tetragonal ordered CaCu2As1.5P0.5 (P-4m2, tetragonal) | r2SCAN | unscreened free-carrier plasma energy ħω_p 4.49 eV | unscreened plasma energy (minimum over polarisation directions) 2.34 eV | lowest bulk plasmon energy 15.45 eV | solar absorptance of an opaque sample 49 % | VLT (10 nm film) 41 % | spectral width of the hyperbolic regime 0.66 eV
monoclinic C10H14MnO12 (C2/c, monoclinic) | r2SCAN+U+rVV10 | volume per atom 9.0 Å^3/atom